DFT results

When H2* → 2 H* on F-precovered Mo(110) (7.1 F/nm²) (1.12 nm² cell) is calculated with harmonic transition-state theory on RPBE//rev-vdW-DF2 (remark: the saddle has no imaginary mode on a rigid slab; the saddle is mainly another motion than the bond's breaking), the log10 of the backward rate constant in s⁻¹ (300 °C, per site at unit coverages) is 5.4 and the log10 of the reaction probability per collision from the gas (300 °C, if the layer doesn't block it) is -5.0.